Simulation summary

Task: estimate the DFT-PBE result for Hf substituting for Ta in VTaC2 in R-3m (14.3% Hf).
Answer: N(E) within ~0.4 eV of E$_{F}$ 0.435 states/eV per atom

Task: estimate the DFT-PBE result for ordered W$_{0.75}$Mo$_{0.25}$N in P$\bar{6}$m2.
Answer: N(E) within ~0.4 eV of E$_{F}$ 0.532 states/eV per atom

Q: What does DFT-PBEsol give for ThSb$_{2}$ in Cmme (under +1.5% of biaxial strain in the (110) plane)?
A: The N(E) within ~0.4 eV of E$_{F}$ is 0.449 states/eV per atom.

Q: What does optB88-vdW give for Ta$_{2}$NbC$_{3}$ in C2/m?
A: The N(E) within ~0.4 eV of E$_{F}$ is 0.322 states/eV per atom.

Task: estimate the DFT-r2SCAN result for LaRhSi$_{3}$ in I4mm.
Answer: N(E) within ~0.4 eV of E$_{F}$ 0.316 states/eV per atom

Task: estimate the revTPSS result for Ga substituting for Al in TaOs2Al in Fm-3m (1 in 8).
Answer: N(E) within ~0.4 eV of E$_{F}$ 0.068 states/eV per atom

Q: What does DFT-PBEsol give for Ti$_{6}$CN$_{5}$ in P$\bar{1}$?
A: The N(E) within ~0.4 eV of E$_{F}$ is 0.378 states/eV per atom.

Task: estimate the PBE+SOC result for As substituting for Ge (site 4 of 5) in Sn3Ge5 in Pmc21 (10% As).
Answer: N(E) within ~0.4 eV of E$_{F}$ 0.181 states/eV per atom

Task: estimate the DFT-r2SCAN result for a Cu-on-Si substitution (Cu$_{\mathrm{Si}}$) (next to 2 Co and 2 Ni) in CoNi$_{2}$Si$_{6}$ in Immm (1 in 24).
Answer: N(E) within ~0.4 eV of E$_{F}$ 0.194 states/eV per atom

Task: estimate the DFT-PBEsol result for a Fe-on-Mo substitution (Fe$_{\mathrm{Mo}}$) in a sheet of TaMoS$_{4}$ (16.7% Fe) (remark: doubtful).
Answer: N(E) within ~0.4 eV of E$_{F}$ 0.345 states/eV per atom

Task: estimate the DFT-PBEsol result for Ag$_{2}$AuIn in F222.
Answer: N(E) within ~0.4 eV of E$_{F}$ 0.289 states/eV per atom and mixing energy relative to Au$_{3}$In and Ag$_{3}$In in the I4/mmm structure -32.03 meV atom⁻¹

Task: estimate the DFT-PBE result for PtBi2 in P31m.
Answer: N(E) within ~0.4 eV of E$_{F}$ 0.423 states/eV per atom

Q: What does DFT-PBEsol give for a neutral missing O atom (v$_{\mathrm{O}}$) in IrO$_{2}$ in P4$_{2}$/mnm (24-atom cell)?
A: The N(E) within ~0.4 eV of E$_{F}$ is 0.477 states/eV per atom.

Q: What does DFT-r2SCAN give for a S-on-N substitution (S$_{\mathrm{N}}$) (next to 2 Hf, 1 Ti and 3 Zr) in ordered Hf$_{0.25}$Zr$_{0.5}$Ti$_{0.25}$N in P2/m (25% S)?
A: The N(E) within ~0.4 eV of E$_{F}$ is 0.339 states/eV per atom.

Task: estimate the DFT (LDA) result for TiPd$_{4}$Te$_{6}$Se$_{4}$ in P3m1.
Answer: N(E) within ~0.4 eV of E$_{F}$ 0.489 states/eV per atom

Q: What does DFT-PBEsol give for a neutral Si-on-S antisite in Co3SeSi2S in R3m (28-atom cell)?
A: The N(E) within ~0.4 eV of E$_{F}$ is 0.521 states/eV per atom.

Q: What does DFT-PBE give for a vanadium-on-Nb substitution in TaNb$_{2}$P$_{3}$ in P$\bar{6}$m2 (1 in 8)?
A: The N(E) within ~0.4 eV of E$_{F}$ is 0.292 states/eV per atom.

Q: What does DFT-r2SCAN give for S substituting for N (site 1 of 8) in WMoN2 in P3m1 (12.5% S)?
A: The N(E) within ~0.4 eV of E$_{F}$ is 0.448 states/eV per atom.

Q: What does DFT-PBE give for Al substituting for C in CSi7 in R3m (1 in 4)?
A: The N(E) within ~0.4 eV of E$_{F}$ is 0.178 states/eV per atom.

Task: estimate the DFT-PBEsol result for a Cl-on-N substitution (Cl$_{\mathrm{N}}$) (site 1 of 3) in Ti$_{3}$Hf$_{2}$C$_{2}$N$_{3}$ in R3m (11.1% Cl).
Answer: N(E) within ~0.4 eV of E$_{F}$ 0.305 states/eV per atom

Task: estimate the DFT-PBEsol result for a neutral missing W atom (v$_{\mathrm{W}}$) in SnWO$_{4}$ in I4$_{1}$md (24-atom cell).
Answer: N(E) within ~0.4 eV of E$_{F}$ 0.170 states/eV per atom

Q: What does DFT-PBE give for HfC in I4/mmm (under -0.8% of biaxial strain in the (001) plane)?
A: The N(E) within ~0.4 eV of E$_{F}$ is 0.139 states/eV per atom.

Q: What does DFT-PBEsol give for Sn substituting for As (next to 1 As, 2 Ni and 1 Pt) in NiPtAs4 in P21/c (1 in 16)?
A: The N(E) within ~0.4 eV of E$_{F}$ is 0.268 states/eV per atom.

Task: estimate the DFT-PBEsol result for S substituting for Se in PdTeSe in P3m1 (1 in 9).
Answer: N(E) within ~0.4 eV of E$_{F}$ 0.420 states/eV per atom

Task: estimate the DFT-PBE result for a neutral Zr vacancy (site 1 of 4) in HfZr4C2N3 in Cm (30-atom cell).
Answer: N(E) within ~0.4 eV of E$_{F}$ 0.222 states/eV per atom

Task: estimate the DFT-r2SCAN result for an O-on-N substitution (O$_{\mathrm{N}}$) (site 2 of 3) in ordered Hf$_{0.6}$Zr$_{0.4}$N in C2/m (1 in 15).
Answer: N(E) within ~0.4 eV of E$_{F}$ 0.307 states/eV per atom

Q: What does DFT-r2SCAN give for a neutral Si-on-Ni antisite (Si$_{\mathrm{Ni}}$) in PtNiSi$_{2}$ in Pmc2$_{1}$ (32-atom cell)?
A: The N(E) within ~0.4 eV of E$_{F}$ is 0.283 states/eV per atom.

Q: What does DFT-PBEsol give for Fe3Rh3Si2Ge in P-6?
A: The N(E) within ~0.4 eV of E$_{F}$ is 0.836 states/eV per atom, the spin polarization near the Fermi level is -58.77 % and the largest local spin magnetic moment μ$_{spin}$ is 2.566 Bohr magnetons.

Task: estimate the DFT (LDA) result for a neutral Te vacancy (site 1 of 7) in GeGa2Sb2Te7 in P3m1 (36-atom cell) (remark: doubtful: the average over energy may be far from the value at the Fermi level itself, and can even change the other way).
Answer: N(E) within ~0.4 eV of E$_{F}$ 0.339 states/eV per atom

Task: estimate the DFT (LDA) result for WSnSe4 in P-6m2 (remark: doubtful: the average over energy may be far from the value at the Fermi level itself, and can even change the other way).
Answer: N(E) within ~0.4 eV of E$_{F}$ 0.304 states/eV per atom

Q: What does DFT-PBE give for a B-on-C substitution (B$_{\mathrm{C}}$) in rock-salt TaC (1 in 16)?
A: The N(E) within ~0.4 eV of E$_{F}$ is 0.325 states/eV per atom.

Task: estimate the DFT-PBEsol result for a neutral N interstitial in rock-salt ZrC in Fm-3m (32-atom cell).
Answer: N(E) within ~0.4 eV of E$_{F}$ 0.235 states/eV per atom